Simulation summary

r²SCAN+rVV10//rev-vdW-DF2 gives CH2CC* dissociation to CHCC* + H* on the NiSi(111) surface exposing both Ni and Si (remark: not checked against measurements) a reaction energy relative to isolated adsorbed species, without coadsorbate interactions of -0.46 eV.

rev-vdW-DF2 gives the reaction cyclo[CH(SiH2)CHCHCHCH]* → cyclo[CH(SiH)CHCHCHCH]* + H* on Si-terminated ZrSi2(021) (axes c < a < b) (remark: not checked against measurements) a reaction energy relative to isolated adsorbed species, without coadsorbate interactions of -0.28 eV.

optB88-vdW//r²SCAN+rVV10 gives the reaction MoO2Cl2 → MoO2Cl2* (between the inhibitors) at a full inhibitor layer of bis(dimethylamino)dimethylsilane (bound by SiMe2(NMe2)2 → SiC6H17N2* + ½ H2; 1.9 per nm²) on bare Ru(0001) (1.57 nm² cell) (remark: not checked against measurements; the inhibitors move aside, over an unknown barrier) an energy of the adsorbed products relative to the separated reactants of -2.41 eV.

ωB97M-V//r²SCAN+rVV10 predicts that the reaction O-H* + Ru(EtCp)2 → O-Ru(EtCp)* + EtCpH (Ru(EtCp)2 = bis(ethylcyclopentadienyl)ruthenium) on hydroxylated (-111) surface of monoclinic ZrO2, with 4.5 bridging OH groups per nm² (1.33 nm² cell) (remark: not checked against measurements) has an energy of the adsorbed products relative to the separated reactants of 0.39 eV, an E(separated products) − E(separated reactants) of 2.15 eV, a ΔE_rxn (separated reactants → separated products, surface annealed) of 1.31 eV and a ΔE_des (gaseous product) of 1.76 eV.

r²SCAN+rVV10 predicts that the reaction MoCl5 → MoCl4(CH3)* + Cl* (in which the surface's Si-C bond parts, with what it took from the surface in brackets) on amorphous SiO2 with Si-bound CH3 groups at an areal density of 4.1 nm⁻² (1.45 nm² cell) (remark: not checked against measurements; may include the release of crowding strain; one patch of a glass that a learned potential made; the slab may have a lower form) has an energy of the adsorbed products relative to the separated reactants of -0.47 eV.

rev-vdW-DF2 on r²SCAN+rVV10 geometries predicts that the reaction Si-N + HF → Si-F + H-N of one molecule with one Si-N bond in a-SiBCN (8 at.% H, Si28B24N54C8H10 supercell) (at one 1.67 Å bond picked as typical, with the attacked Si bonded to 3 N and 1 C, and the leaving N to 3 Si at angles of 124° and 140° to the bond) (remark: the same calculation in r2SCAN+rVV10 missed its lab check on reaction energies; the glass is a bond-switching model; other bonds change too; this glass's gap and easiest reactions may be those of defects; the molecule falls apart with no barrier; the attacked bond doesn't fully break) has a ΔEr with respect to the isolated gas molecule and the empty glass host (exothermic if < 0) of 0.28 eV.

RPBE//rev-vdW-DF2 gives the reaction CH2CHO* → CH2CO* + H* on Ir(111) (remark: not checked against measurements) a reaction energy relative to isolated adsorbed species, without coadsorbate interactions of -0.33 eV.

r²SCAN+rVV10//rev-vdW-DF2 predicts that dissociation of adsorbed CHCHCHCHC into adsorbed CCHCHCHC and an adsorbed H atom on Al-terminated γ-TiAl(110) (remark: not checked against measurements; the slab's lower magnetic state isn't used) has a reaction energy relative to isolated adsorbed species, without coadsorbate interactions of -0.54 eV.

optB88-vdW//rev-vdW-DF2 gives the dissociation step *Ti(NH2)I → *TiI + *NH2 on the (100) facet of TiN terminated by both N and Ti (remark: this method puts whole depositions too far uphill) a reaction energy relative to isolated adsorbed species, without coadsorbate interactions of 1.84 eV.

RPBE//rev-vdW-DF2 gives the surface reaction CH3NCH2_ads → CH3NCH_ads + H_ads on single-crystal W(110) (remark: not checked against measurements) a reaction energy relative to isolated adsorbed species, without coadsorbate interactions of -0.67 eV.

rev-vdW-DF2//r²SCAN+rVV10 predicts that the etch step Cl2(g) → Cl (on 1 Pt) + Cl (on 3 Pt) (Cl2 breaking its Cl-Cl bond) on bare Pt(111) (1.07 nm² cell) (remark: not checked against measurements; its electronic state is in doubt) has a ΔE_rxn (separated reactants → product) of -2.54 eV.

RPBE//rev-vdW-DF2 predicts that the surface reaction AlHCl_ads → AlCl_ads + H_ads on single-crystal Co(0001) (remark: this method puts whole depositions too far uphill) has a reaction energy relative to isolated adsorbed species, without coadsorbate interactions of -0.99 eV.

RPBE//r²SCAN+rVV10 predicts that the ligand transfer O* + CCl4 → O-CCl3* + Cl*, which hands Cl to a top Ti atom (originally bonded to 5 O) on adsorbate-free rutile-type TiO2(110) (1.15 nm² cell) (remark: not checked against measurements; other bonds change too; sensitive to the slab's thickness) has a ΔE_rxn (separated reactants → product) of -1.26 eV.

r²SCAN+rVV10//rev-vdW-DF2 predicts that PtCl2* + H* → PtCl* + HCl* on the Si-terminated PtSi(011) surface (b < a < c) (remark: this method puts whole depositions too far uphill) has a reaction energy relative to isolated adsorbed species, without coadsorbate interactions of 1.66 eV.

rev-vdW-DF2 on r²SCAN+rVV10 geometries gives the reaction Al-O + H2O → Al-OH + H-O of one molecule with one Al-O bond in amorphous Al2SiO5 (at one 1.7 Å bond picked for a low transition state and for a low product, with the attacked Al bonded to 4 O, and the leaving O to 2 Al at an angle of 126° to the bond) (remark: the same calculation in r2SCAN+rVV10 missed its lab check on reaction energies; a learned potential made the glass; other bonds change too; the search is unsure in glasses with a metal; the attacked bond doesn't fully break) a ΔEr with respect to the isolated gas molecule and the empty glass host (exothermic if < 0) of -1.64 eV.

RPBE//rev-vdW-DF2 predicts that the reaction cod* → cyclo[CH2CH2CHCHCH2CHCHCH]* + H* on Al-terminated θ-CuAl2(001) (cod: 1,5-cyclooctadiene) (remark: not checked against measurements) has a reaction energy relative to isolated adsorbed species, without coadsorbate interactions of 0.51 eV.

optB88-vdW//r²SCAN+rVV10 gives the reaction [C2H5O]* + Mo(PhEt)2 → [C2H5O]Mo(PhEt)* + PhEt (Mo(PhEt)2 = bis(ethylbenzene)molybdenum) at a full inhibitor layer of ethanol (bound by EtOH + OH* → C2H5O* + H2O; 5.4 per nm²), less one molecule per cell, on amorphous Al2O3 with 7.2 OH per nm² (1.11 nm² cell) (remark: not checked against measurements; one patch of a glass that a learned potential made; the separated products may be too high; the slab has a lower form) an E(separated products) − E(separated reactants) of 1.90 eV.

HSE06-D3(BJ)//r²SCAN+rVV10 gives the reaction N-H* + HfCp(NMe2)3 → N-Hf(C5H5)(NMe2)2* + HNMe2 (HfCp(NMe2)3 = (cyclopentadienyl)tris(dimethylamido)hafnium) at a full inhibitor layer of butylamine (bound by BuNH2 → C4H11N*; 1.7 per nm²), less one molecule per cell, on a-Si3N4 with an areal density of 4.3 per nm² for NH2 and 4.3 per nm² for NH (1.16 nm² cell) (remark: not checked against measurements; a spectator ligand has slipped on or left its metal; its edge-sharing tetrahedra may be unusually reactive; one patch of a glass that a learned potential made; the slab has a lower form) an energy of the adsorbed products relative to the separated reactants of -1.07 eV.

optB88-vdW//rev-vdW-DF2 gives the reaction Rh(CH3CH(CH2)CH3)F3* → Rh(CH3CH(CH2)CH3)F2* + F* on Al/Rh-terminated RhAl(110) (remark: this method puts whole depositions too far uphill) a reaction energy relative to isolated adsorbed species, without coadsorbate interactions of -0.03 eV.

RPBE//rev-vdW-DF2 predicts that the surface reaction CHCHCHCC(ad) → CHCHCH(ad) + C2(ad) on Si-terminated CoSi2(111) after deposition of 16.1 Si atoms/nm² (1.12 nm² cell) (remark: not checked against measurements; the products may have a lower form, or attract) has a reaction energy relative to isolated adsorbed species, without coadsorbate interactions of 1.24 eV.

r²SCAN+rVV10//rev-vdW-DF2 predicts that splitting of chemisorbed CH3CCH3 into adsorbed CH3CCH2 and a hydrogen adatom on Al-terminated Al3Ti(110) (remark: not checked against measurements) has a reaction energy relative to isolated adsorbed species, without coadsorbate interactions of 0.30 eV.

HSE06-D3(BJ)//r²SCAN+rVV10 predicts that the reaction Hf(NMe2)4 → HfC8H24N4(H)* (in which the surface's O-H bond parts, with what it took from the surface in brackets; Hf(NMe2)4 = tetrakis(dimethylamido)hafnium) at a full inhibitor layer of butanethiol (bound by BuSH + OH* → C4H9S* + H2O; 3.3 per nm²) on amorphous HfO2 with 6.7 OH/nm² (1.19 nm² cell) (remark: not checked against measurements; one patch of a glass that a learned potential made) has an energy of the adsorbed products relative to the separated reactants of -1.68 eV.

HSE06-D3(BJ)//r²SCAN+rVV10 predicts that the reaction Cl* + SiH3Me → H* + SiH2MeCl (SiH3Me = methylsilane) on silicon (100) surface, 2×1 dimer reconstruction, with one chlorine atom on each dimer atom (1.18 nm² cell) (remark: not checked against measurements) has an energy of the adsorbed products relative to the separated reactants of -0.17 eV and an E(separated products) − E(separated reactants) of -0.08 eV.

RPBE//rev-vdW-DF2 predicts that the reaction Ir(Me-amd)(CO)2* → Ir(CH3NC(CH3)NCH2)(CO)2* + H* on Al/Ir-terminated IrAl(110) (Me-amd: N,N'-dimethylacetamidinate) (remark: this method puts whole depositions too far uphill) has a reaction energy relative to isolated adsorbed species, without coadsorbate interactions of -0.15 eV.

rev-vdW-DF2 predicts that CH3CCH* dissociation to CH2CCH* + H* over the Ru/Si-terminated CsCl-type RuSi(110) slab (remark: not checked against measurements) has a reaction energy relative to isolated adsorbed species, without coadsorbate interactions of 0.42 eV.

r²SCAN+rVV10//rev-vdW-DF2 gives CH2NCHC* dissociation to CHNCHC* + H* on the CoSi(100) surface exposing both Co and Si (remark: not checked against measurements; the slab's lower magnetic state isn't used) a reaction energy relative to isolated adsorbed species, without coadsorbate interactions of 0.11 eV.

r²SCAN+rVV10//rev-vdW-DF2 predicts that the dissociation of adsorbed SiH3SiH into adsorbed SiH3 and SiH on Si-terminated C49 TiSi2(021) (lattice parameters a < c < b) (remark: not checked against measurements) has a reaction energy relative to isolated adsorbed species, without coadsorbate interactions of -0.74 eV.

r²SCAN+rVV10//rev-vdW-DF2 predicts that breakdown of CHCH(C)O already adsorbed on molybdenum (111) into CHCHO* and adsorbed C (remark: not checked against measurements) has a reaction energy relative to isolated adsorbed species, without coadsorbate interactions of 0.23 eV.

r²SCAN+rVV10 gives the etch step *Ga + *NH2 + HCl(g) → *Ga-Cl + NH3(g) (HCl turning NH2 into NH3; once the site has reacted with 2 HCl) on clean GaN(10-10) (0.99 nm² cell) (remark: not checked against measurements) a net energy change from isolated reactants to isolated products of 0.15 eV.

RPBE//rev-vdW-DF2 predicts that the reaction C2H2* → CHC* + H* on Al/Sc-terminated Al3Sc(111) (remark: not checked against measurements) has a reaction energy relative to isolated adsorbed species, without coadsorbate interactions of 0.59 eV.

r²SCAN on r²SCAN+rVV10 geometries predicts that the reaction Ge-S + HF → Ge-F + H-S of one molecule with one Ge-S bond in GeS2 in non-crystalline form (at one 2.35 Å bond picked for a low transition state, with the attacked Ge bonded to 2 S, and the leaving S to 2 Ge at an angle of 83° to the bond) (remark: the same calculation in r2SCAN+rVV10 missed its lab check on reaction energies; a learned potential made the glass; the attacked bond doesn't fully break) has a ΔEr with respect to the isolated gas molecule and the empty glass host (exothermic if < 0) of -0.39 eV.

r²SCAN+rVV10//rev-vdW-DF2 gives Ta(CH3)3Cl2* + Al(CH3)2Cl* -> Ta(CH3)3Cl* + Al(CH3)2Cl2* on Al-terminated Al3Ta (110) (remark: this method puts whole depositions too far uphill; an adsorbed state has a lower form, perhaps behind a barrier) a reaction energy relative to isolated adsorbed species, without coadsorbate interactions of -1.51 eV.